A neutral Sc interstitial in Sc2ZrS3 (P63/mmc) (36-atom cell) was studied in GGA-PBEsol, where its electronic DOS in a window of about ±0.4 eV centered on the Fermi energy equals 0.497 states/eV per atom.
The Pd_Ta defect in tantalum disilicide (P3₂12) (1 in 9) was studied in HSE (remark: doubtful: the average over energy may be far from the value at the Fermi level itself, and can even change the other way), where its electronic DOS in a window of about ±0.4 eV centered on the Fermi energy equals 0.239 states/eV per atom.
A neutral Pd vacancy (next to 5 Hf, 3 Pd and 4 Si) in HfPdSi (P21/m) (36-atom cell) was studied in r²SCAN, where its electronic DOS in a window of about ±0.4 eV centered on the Fermi energy equals 0.302 states/eV per atom.
La3Ag3Zn8 (C2/m) was studied in HSE, where its electronic DOS in a window of about ±0.4 eV centered on the Fermi energy equals 0.467 states/eV per atom.